Computed values

PBE run on (11-20)-oriented MgZnO2 surface (No. 160), slab thickness = 6.5 Å finished: surface energy σ = 1.09 J/m^2
PET-OMAD-S (machine-learned potential) run on (0 1 0)-oriented InGaN2 surface (No. 8), slab thickness = 15.1 Å finished: surface energy σ = 1.55 J/m^2